First-principles data

[PBEsol] CdMnTe2 (P-3m1), (10-10) surface, 3.7 Å film (remark: not the ground state; doubtful: it includes the strain energy of another functional's geometry): surface formation energy = 0.5 J/m^2
[LAK] LuOF (R-3m, no. 166), (0001) surface, 18.6-Å-thick slab: E_vac − E_VBM = 6.9 eV
[MACE-MPA-0+D3(BJ) (machine-learned potential)] Ga2InSc3N6 (C2/m, no. 12): Voigt–Reuss–Hill shear modulus = 119.1 GPa, Young's modulus (Voigt–Reuss–Hill average) = 298.5 GPa, frequency of the highest optical mode at Γ in the computed cell = 551.1 cm-1
[PBE] MgLi2 (Cmcm, no. 63), neutral point defect Li(Mg), 36-atom simulation cell: electronic density of states near the Fermi level (within about 0.4 eV) = 0.487 states/eV per atom
[PBE] ordered Hf0.5Zr0.5Si (Pmn21, no. 31), (100) surface, 3.8-Å-thick slab: workfunction = 3.9 eV
[PBEsol] AlInScN3 (P3m1, no. 156), neutral point defect N(i), 24-atom simulation cell: maximum host-atom displacement = 0.566 Å
[r²SCAN] Pd (Fm-3m), neutral H interstitial, 27-atom cell, from the pure elements (remark: doubtful: it includes the strain energy of another functional's geometry): ΔEf = 0.0 eV
[rev-vdW-DF2] GeSb2Se4 (R3m, no. 160), 2D sheet, 2 monolayers (remark: doubtful): workfunction = 4.7 eV
[PBE+rVV10L] ordered Cd0.5Hg0.5Te (P3m1, no. 156), (11-20) surface, 11.7-Å-thick slab: electron affinity (EA) = 4.3 eV
[TPSS] AlGaAsSb (Pmm2, no. 25), point defect Cd(Ga), 1-in-8 replacement (remark: doubtful: it includes the strain energy of another functional's geometry): ΔE_sub = 0.8 eV
[PET-OMat-S (machine-learned potential)] rhombohedral AgSbTe2, neutral point defect Te(Ag), 28-atom supercell, referenced to the pure elements: ΔEf = 0.4 eV
[r2SCAN+SOC] alpha-ThSi2, point defect La(Th), 25% La substitution: electronic density of states near the Fermi level (within about 0.4 eV) = 0.586 states/eV per atom
[r²SCAN] CdRbBr3 (Pm-3m, no. 221): CBM effective mass = 0.19 m_e
[r2SCAN+rVV10] Zn3SSeTe (P3m1, no. 156), point defect Cl(S) (site 2 of 2), 1-in-6 replacement (remark: doubtful: it includes the strain energy of another functional's geometry): ΔE_sub = 1.4 eV
[LDA] SnGeSeTe (Pmc21, no. 26) (remark: doubtful: it includes the strain energy of another functional's geometry): enthalpy of formation = -0.2 eV atom⁻¹
[PBE] CrB2, (11-20) slab, ≈7 Å thick, Cr → W substitution at the outermost Cr sites: net magnetization = 0.0 μB/atom
[B3LYP] In3P2As (P3m1, no. 156), (11-20) surface, 8.5-Å-thick slab: E_vac − E_VBM = 5.6 eV
[PET-MAD-S 1.6 (machine-learned potential)] HgCd2SeTe2 (P3m1, no. 156), (11-20) surface, 4.5-Å-thick slab: surface formation energy = 0.2 J/m^2
[LDA] h-GaTe, 2D sheet, 4 monolayers: cleaving energy = 0.2 J/m^2
[PBE] AlFe (Pm-3m, no. 221), (110) surface, 8.1-Å-thick slab: surface formation energy = 1.9 J/m^2
[PBE] AlLiS2 (R3m, no. 160), (11-20) surface, 9.5-Å-thick slab: E_vac − E_VBM = 5.9 eV
[PBEsol] ordered Sn0.5Ge0.5 (F-43m, no. 216): electronic density of states near the Fermi level (within about 0.4 eV) = 0.078 states/eV per atom
[LDA] InOBr (Pmmn), sheet, 2 layers: CBM effective mass = 0.28 m_e
[PBE+D3(BJ)] nevskite (BiSe): lattice constant a = 4.217 Å, cell parameter along the c axis = 22.61 Å; vs measured: a = 5.99 Å (298 K)